Calculated properties

Calculations on the O4 Pd1 Rh1(10$\bar{1}$) surface (No. 10) with DFT (r2SCAN) yield a work function Φ of 7.11 eV.
Calculations on the B1 C1 Hf1 Ta1(111) surface (No. 63) with DFT (r2SCAN) yield a work function Φ of 3.93 eV.
With DFT (r2SCAN), we obtain for the (11-22) surface of Nb5Ge3B (P63/mcm) a work function Φ of 4.26 eV.
Calculations on the Ge2 Ir2 La1(103) surface (No. 139) with DFT (r2SCAN) yield a work function Φ of 4.05 eV.
With DFT (r2SCAN), we obtain for the Ru6 Ti7 W1(21$\bar{3}$4) surface (No. 148) a work function Φ of 3.84 eV.
With DFT (r2SCAN), we obtain for the Al1 Au2 O2(01$\bar{1}$2) surface (No. 166) a work function Φ of 5.62 eV.
With DFT-PBEsol, we obtain for the Ba1 Co1 Ga6(111) surface (No. 123) (ISPIN = 1) a work function Φ of 3.31 eV.
Calculations on the Al1 Ge1 Y2(012) surface (No. 11) with DFT (r2SCAN) yield a work function Φ of 3.70 eV.
Calculations on the In1 Zr2(10$\bar{1}$2) surface (No. 194) with DFT (r2SCAN) yield a work function Φ of 3.84 eV.
Calculations on the (100) surface of Pa2GeSe (I41/amd) with r²SCAN+rVV10 yield a work function Φ of 3.41 eV.
Calculations on the (110) surface of half-Heusler LiInSn (F-43m) with DFT (r2SCAN) yield a work function Φ of 3.78 eV.
Calculations on the marcasite-type NiSb$_{2}$(211) surface (ISPIN = 1) with DFT (r2SCAN) yield a work function Φ of 4.61 eV.